DFT results

HfZrO4 [Pc], W–C defect pair (W_Hf–C_O), polar orthorhombic phase, Hf and Zr in alternate (001) planes, charge -1, at a 3-fold site of O, C1 symmetry, local vibrational mode: the only one, mainly a stretch of W-C
functional: r²SCAN
fraction of the mode's kinetic energy localized on the defect's C atom: 0.93
squared amplitude of the normalized mass-weighted eigenvector on a W atom 1.80 Å from the defect C: 0.03

GaN, Na incorporated on the Ga sublattice, charge +1, C3v symmetry, local vibrational mode: the 2nd highest of 3, mostly of atoms other than the defect's Na, in a phonon gap
functional: r²SCAN
remark: the ground state's spin is unsure
fractional contribution to the mode's kinetic energy from the largest contributor of 3 nitrogen atoms 2.21 Å from the defect's sodium: 0.35
fraction of the mode's kinetic energy on an N atom 2.21 Å from the defect's Na (2nd largest fraction among 3 such atoms): 0.24
KE(N)/KE(mode) for N at 2.21 Å from defect Na (3rd highest ratio of 3 such atoms): 0.13
modal KE fraction (N neighbour, 2.24 Å from defect Na): 0.07
fraction of the mode's kinetic energy localized on the defect's Na atom: 0.06

zinc-blende SiC, C–B defect pair (C_Si–B_Si), 3C polytype, charge 0, Cs symmetry, local vibrational mode: the 4th highest of 6, mostly of atoms other than the defect's C and B, in a phonon gap
functional: r²SCAN
3rd highest kinetic energy distribution (KED) fraction among the 3 carbon atoms 1.65 Å from the defect's boron: 0.04
kinetic energy fraction of the mode localized on a C atom near the defect: 0.02

HfO2 [Pca21], C on O's site next to interstitial H, charge +3, at a 3-fold site of O, C1 symmetry, local vibrational mode: the 4th highest of 5, mainly a stretch of O-C
functional: r²SCAN
fraction of the mode's kinetic energy localized on the defect's C atom: 0.61
modal KE fraction (O neighbour, 1.44 Å from defect C): 0.30
modal KE fraction (O neighbour, 1.46 Å from defect C): 0.07

monoclinic ZrO2 [P21/c], Ti–N defect pair (Ti_Zr–N_O), charge +2, at a 3-fold site of O, C1 symmetry, local vibrational mode: the only one, mainly a stretch of O-N
functional: r²SCAN
fraction of the mode's kinetic energy localized on the defect's N atom: 0.54
modal KE fraction (O neighbour, 1.37 Å from defect N): 0.45

InP, P–Be defect pair (P_In–Be_In), charge -1, Cs symmetry, local vibrational mode: the 4th highest of 13 found about its light atoms
functional: r²SCAN
remark: further local modes may be missing; the cell may be too small; may lie within the host's longitudinal optical band
fraction of the mode's kinetic energy localized on the defect's P atom: 0.39
fractional contribution to the mode's kinetic energy from one P neighbor 2.32 Å from the defect P (top contributor of 2 such neighbors): 0.22
mode localisation by kinetic energy fraction on the more weakly participating of 2 P neighbours 2.32 Å from the defect's P: 0.19
squared amplitude of the normalized mass-weighted eigenvector on a P atom 2.24 Å from the defect Be: 0.08
tilt of the defect P atom's oscillation direction away from ⟨110⟩: 2 deg

hexagonal GeO2, H–F defect pair (H_i–F_O), charge 0, C1 symmetry, local vibrational mode: the 3rd highest of 3, a bend or wag of H across its bond to Ge, in a phonon gap
functional: r²SCAN
remark: may lie within the host's longitudinal optical band
fraction of the mode's kinetic energy localized on the defect's H atom: 0.59
squared amplitude of the normalized mass-weighted eigenvector on a Ge atom 1.49 Å from the defect H: 0.07
kinetic energy fraction of the mode localized on an O atom near the defect: 0.07
fraction of the mode's kinetic energy localized on the defect's F atom: 0.05
squared amplitude of the normalized mass-weighted eigenvector on a Ge atom 1.74 Å from the defect F: 0.02
tilt of the defect H atom's oscillation direction away from the c-axis: 51 deg

cubic Y2O3, vacancy–N defect pair (V_Y–N_O), charge -3, C1 symmetry, local vibrational mode: the only one found about its light atoms
functional: r²SCAN
remark: may lie within the host's longitudinal optical band
fraction of the mode's kinetic energy localized on the defect's N atom: 0.48
kinetic energy fraction of the mode localized on an O atom near the defect: 0.07
squared amplitude of the normalized mass-weighted eigenvector on an Y atom 2.22 Å from the defect N: 0.02
tilt of the defect N atom's oscillation direction away from ⟨110⟩: 9 deg

Ge, Si–Si defect pair (Si_Ge–Si_Ge), at the measured lattice, charge 0, D3d symmetry, local vibrational mode: the 2nd highest of 3, shared by the defect's Si and Si, 2-fold degenerate
functional: r²SCAN
mode kinetic energy fraction on one of the two defect Si atoms: 0.41
modal KE fraction on the other defect Si: 0.41
higher of the kinetic energy distribution (KED) fractions for the 2 germanium atoms 2.41 Å from the defect's silicon: 0.03
mode KE fraction on one Ge at 2.41 Å from defect Si (lower of 2 values): 0.03
maximum kinetic energy distribution (KED) fraction among the 4 germanium atoms 2.42 Å from the defect's silicon: 0.03
kinetic energy fraction of the mode localized on the 2nd largest contributor of the 4 Ge neighbors at 2.42 Å from the defect Si: 0.03